Simulation summary

La₂N₂Te (space group C2/c) / r²SCAN / electric field gradient (EFG) V_zz at lanthanum nuclei: -9.62 ×10²¹ V/m² / EFG asymmetry (La): 0.80 / magnitude of the La quadrupole coupling constant: 47.9 MHz / position of the highest-frequency peak in the lanthanum NQR spectrum: 9.57 MHz / electric field gradient (EFG) V_zz at nitrogen nuclei: 5.04 ×10²¹ V/m² / EFG asymmetry (N): 0.20
LaRh₃Bi₂ (space group P2₁/m) / r²SCAN / electric field gradient (EFG) V_zz at lanthanum nuclei: -2.61 ×10²¹ V/m² / EFG asymmetry (La): 0.65 / magnitude of the La quadrupole coupling constant: 13.0 MHz / position of the highest-frequency peak in the lanthanum NQR spectrum: 2.66 MHz
Cu₅ScS₄ (space group Immm) / r²SCAN / electric field gradient (EFG) V_zz at scandium nuclei: 0.58 ×10²¹ V/m² / EFG asymmetry (Sc): 0.97 / magnitude of the Sc quadrupole coupling constant: 3.08 MHz / position of the highest-frequency peak in the scandium NQR spectrum: 0.594 MHz
Na₃Bi₃PaSe₈ (space group R3̄m) / r2SCAN+rVV10 / electric field gradient (EFG) V_zz at sodium nuclei: -0.094 ×10²¹ V/m² / EFG asymmetry (Na): 0.77 / magnitude of the Na quadrupole coupling constant: 0.237 MHz / position of the highest-frequency peak in the sodium NQR spectrum: 0.130 MHz / electric field gradient (EFG) V_zz at bismuth nuclei: 4.87 ×10²¹ V/m² / EFG asymmetry (Bi): 0.56
Ba₂GeSe₄ (space group P2₁/m) / r2SCAN+rVV10 / electric field gradient (EFG) V_zz at germanium nuclei: 1.72 ×10²¹ V/m² / EFG asymmetry (Ge): 0.89 / magnitude of the Ge quadrupole coupling constant: 8.15 MHz / position of the highest-frequency peak in the germanium NQR spectrum: 1.27 MHz
KCrP2Se7 (space group C2) / r2SCAN+rVV10 / electric field gradient (EFG) V_zz at potassium nuclei: 1.45 ×10²¹ V/m² / EFG asymmetry (K): 0.75 / magnitude of the K quadrupole coupling constant: 2.12 MHz / position of the highest-frequency peak in the potassium NQR spectrum: 1.15 MHz / electric field gradient (EFG) V_zz at chromium nuclei: -0.83 ×10²¹ V/m² / EFG asymmetry (Cr): 0.27
TiCo₅Ga₂ (space group I4/mmm) / r²SCAN / electric field gradient (EFG) V_zz at titanium nuclei: 1.21 ×10²¹ V/m² / EFG asymmetry (Ti): 0.00 / magnitude of the Ti quadrupole coupling constant: 7.25 MHz / position of the highest-frequency peak in the titanium NQR spectrum: 1.55 MHz / electric field gradient (EFG) V_zz at gallium nuclei: -3.58 ×10²¹ V/m² / EFG asymmetry (Ga): 0.00
Hg₃O(AsO₄) (space group P2₁/c) / r²SCAN / electric field gradient (EFG) V_zz at arsenic nuclei: 5.78 ×10²¹ V/m² / EFG asymmetry (As): 0.86 / magnitude of the As quadrupole coupling constant: 43.4 MHz / position of the highest-frequency peak in the arsenic NQR spectrum: 24.2 MHz
Ag2Au6Ge (space group Cmmm) / r²SCAN / electric field gradient (EFG) V_zz at silver nuclei: 2.13 ×10²¹ V/m² / EFG asymmetry (Ag): 0.98 / electric field gradient (EFG) V_zz at germanium nuclei: -4.31 ×10²¹ V/m² / EFG asymmetry (Ge): 0.80 / magnitude of the Ge quadrupole coupling constant: 20.4 MHz / position of the highest-frequency peak in the germanium NQR spectrum: 3.22 MHz
Hf3PdAl3Ge2 (space group P-62m) / r²SCAN / electric field gradient (EFG) V_zz at germanium nuclei: -5.31 ×10²¹ V/m² / EFG asymmetry (Ge): 0.00 / magnitude of the Ge quadrupole coupling constant: 25.2 MHz / position of the highest-frequency peak in the germanium NQR spectrum: 4.20 MHz
Na₂Cd(SO₄)₂·4H₂O (space group P2₁/c) / r²SCAN / electric field gradient (EFG) V_zz at sulfur nuclei: -0.96 ×10²¹ V/m² / EFG asymmetry (S): 0.55 / magnitude of the S quadrupole coupling constant: 1.60 MHz / position of the highest-frequency peak in the sulfur NQR spectrum: 0.841 MHz
EuLuSi₄N₇ (space group P6₃mc) / r²SCAN / electric field gradient (EFG) V_zz at europium nuclei: 0.20 ×10²¹ V/m² / EFG asymmetry (Eu): 0.00 / magnitude of the Eu quadrupole coupling constant: 4.44 MHz / position of the highest-frequency peak in the europium NQR spectrum: 1.33 MHz / electric field gradient (EFG) V_zz at lutetium nuclei: -2.45 ×10²¹ V/m² / EFG asymmetry (Lu): 0.00
Sc3Pd12Sn (space group P4/mmm) / r²SCAN / electric field gradient (EFG) V_zz at tin nuclei: -0.26 ×10²¹ V/m² / EFG asymmetry (Sn): 0.00
NiTa₂Te₂O₁₀ (space group P1̄) / r2SCAN+U / electric field gradient (EFG) V_zz at nickel nuclei: 6.04 ×10²¹ V/m² / EFG asymmetry (Ni): 0.60 / magnitude of the Ni quadrupole coupling constant: 23.6 MHz / position of the highest-frequency peak in the nickel NQR spectrum: 12.5 MHz / electric field gradient (EFG) V_zz at tantalum nuclei: -19.1 ×10²¹ V/m² / EFG asymmetry (Ta): 0.51
Sc₆In₂CO (space group Fm3̄m) / r²SCAN / electric field gradient (EFG) V_zz at oxygen nuclei: 0.00 ×10²¹ V/m²
C₁₆H₃₆N₄NiO₄P₂S₄ (space group P1̄) / r2SCAN+rVV10 / electric field gradient (EFG) V_zz at nickel nuclei: -17.8 ×10²¹ V/m² / EFG asymmetry (Ni): 0.11 / magnitude of the Ni quadrupole coupling constant: 69.9 MHz / position of the highest-frequency peak in the nickel NQR spectrum: 35.0 MHz / electric field gradient (EFG) V_zz at phosphorus nuclei: -3.52 ×10²¹ V/m² / EFG asymmetry (P): 0.93
Ca₂IrInC (space group P4/mmm) / r²SCAN / electric field gradient (EFG) V_zz at calcium nuclei: -4.69 ×10²¹ V/m² / EFG asymmetry (Ca): 0.67 / magnitude of the Ca quadrupole coupling constant: 4.62 MHz / position of the highest-frequency peak in the calcium NQR spectrum: 0.943 MHz / electric field gradient (EFG) V_zz at indium nuclei: -11.3 ×10²¹ V/m² / EFG asymmetry (In): 0.00
Ti5Bi2 (space group C2/m) / r²SCAN / electric field gradient (EFG) V_zz at bismuth nuclei: -9.24 ×10²¹ V/m² / EFG asymmetry (Bi): 0.47 / magnitude of the Bi quadrupole coupling constant: 94.2 MHz / position of the highest-frequency peak in the bismuth NQR spectrum: 15.4 MHz
RbCuZrTe₂S (space group Cmcm) / r2SCAN+rVV10 / electric field gradient (EFG) V_zz at rubidium nuclei: 3.73 ×10²¹ V/m² / EFG asymmetry (Rb): 0.12 / magnitude of the Rb quadrupole coupling constant: 12.0 MHz / position of the highest-frequency peak in the rubidium NQR spectrum: 6.04 MHz / electric field gradient (EFG) V_zz at copper nuclei: 3.01 ×10²¹ V/m² / EFG asymmetry (Cu): 0.86
Nb₅Cr₄Al (space group P4/mmm) / r²SCAN / electric field gradient (EFG) V_zz at aluminum nuclei: -0.53 ×10²¹ V/m² / EFG asymmetry (Al): 0.00 / magnitude of the Al quadrupole coupling constant: 1.89 MHz / position of the highest-frequency peak in the aluminum NQR spectrum: 0.568 MHz
Cr₃TeI₇ (space group P3m1) / r2SCAN+U+rVV10 / electric field gradient (EFG) V_zz at chromium nuclei: -1.35 ×10²¹ V/m² / EFG asymmetry (Cr): 0.07 / magnitude of the Cr quadrupole coupling constant: 4.89 MHz / position of the highest-frequency peak in the chromium NQR spectrum: 2.45 MHz / electric field gradient (EFG) V_zz at tellurium nuclei: -6.53 ×10²¹ V/m² / EFG asymmetry (Te): 0.00
lead hydroxide iodide (Pb(OH)I) (space group Pnma) / r²SCAN / electric field gradient (EFG) V_zz at hydrogen nuclei: 4.28 ×10²¹ V/m² / EFG asymmetry (H): 0.00 / magnitude of the H quadrupole coupling constant: 0.296 MHz / position of the highest-frequency peak in the hydrogen NQR spectrum: 0.222 MHz / electric field gradient (EFG) V_zz at iodine nuclei: 7.48 ×10²¹ V/m² / EFG asymmetry (I): 0.12
double perovskite Sr₂InIrO₆ / r²SCAN / electric field gradient (EFG) V_zz at strontium nuclei: -5.21 ×10²¹ V/m² / EFG asymmetry (Sr): 0.26 / magnitude of the Sr quadrupole coupling constant: 38.4 MHz / position of the highest-frequency peak in the strontium NQR spectrum: 6.37 MHz / electric field gradient (EFG) V_zz at indium nuclei: 6.23 ×10²¹ V/m² / EFG asymmetry (In): 0.25
Hg₂P₃Cl (space group C2/c) / r²SCAN / electric field gradient (EFG) V_zz at chlorine nuclei: -3.20 ×10²¹ V/m² / EFG asymmetry (Cl): 0.25 / magnitude of the Cl quadrupole coupling constant: 6.33 MHz / position of the highest-frequency peak in the chlorine NQR spectrum: 3.20 MHz
Tl₃BiSn₂Te₆ (space group C2/m) / r2SCAN+rVV10 / electric field gradient (EFG) V_zz at bismuth nuclei: -1.98 ×10²¹ V/m² / EFG asymmetry (Bi): 0.72 / magnitude of the Bi quadrupole coupling constant: 20.2 MHz / position of the highest-frequency peak in the bismuth NQR spectrum: 3.21 MHz / electric field gradient (EFG) V_zz at tin nuclei: 1.37 ×10²¹ V/m² / EFG asymmetry (Sn): 0.64
Pr4N2Te3 (space group Pnma) / r2SCAN+rVV10 / electric field gradient (EFG) V_zz at nitrogen nuclei: -1.36 ×10²¹ V/m² / EFG asymmetry (N): 0.19 / magnitude of the N quadrupole coupling constant: 0.672 MHz / position of the highest-frequency peak in the nitrogen NQR spectrum: 0.536 MHz
CsYSnTe₃ (space group P2₁/m) / r2SCAN+rVV10 / electric field gradient (EFG) V_zz at cesium nuclei: -5.47 ×10²¹ V/m² / EFG asymmetry (Cs): 0.26 / magnitude of the Cs quadrupole coupling constant: 0.454 MHz / position of the highest-frequency peak in the cesium NQR spectrum: 0.097 MHz / electric field gradient (EFG) V_zz at yttrium nuclei: 0.91 ×10²¹ V/m² / EFG asymmetry (Y): 0.90
BaAl4O7 (space group C2/c) / r²SCAN / electric field gradient (EFG) V_zz at barium nuclei: 12.5 ×10²¹ V/m² / EFG asymmetry (Ba): 0.15 / magnitude of the Ba quadrupole coupling constant: 71.6 MHz / position of the highest-frequency peak in the barium NQR spectrum: 35.9 MHz
Y₂ScCuAl₃Ge₂ (space group Amm2) / r²SCAN / electric field gradient (EFG) V_zz at copper nuclei: -1.65 ×10²¹ V/m² / EFG asymmetry (Cu): 0.51 / magnitude of the Cu quadrupole coupling constant: 8.79 MHz / position of the highest-frequency peak in the copper NQR spectrum: 4.59 MHz / electric field gradient (EFG) V_zz at germanium nuclei: -8.95 ×10²¹ V/m² / EFG asymmetry (Ge): 0.26
SrCaGaSn (space group Amm2) / r²SCAN / electric field gradient (EFG) V_zz at strontium nuclei: 2.40 ×10²¹ V/m² / EFG asymmetry (Sr): 0.18 / magnitude of the Sr quadrupole coupling constant: 17.7 MHz / position of the highest-frequency peak in the strontium NQR spectrum: 2.94 MHz / electric field gradient (EFG) V_zz at calcium nuclei: -0.62 ×10²¹ V/m² / EFG asymmetry (Ca): 0.72
LaMg₉Rh₃ (space group C2/m) / r²SCAN / electric field gradient (EFG) V_zz at lanthanum nuclei: 7.17 ×10²¹ V/m² / EFG asymmetry (La): 0.30 / magnitude of the La quadrupole coupling constant: 35.7 MHz / position of the highest-frequency peak in the lanthanum NQR spectrum: 7.58 MHz
Pd₈Zn₃P₂ (space group Cmmm) / r²SCAN / electric field gradient (EFG) V_zz at phosphorus nuclei: 1.12 ×10²¹ V/m² / EFG asymmetry (P): 0.42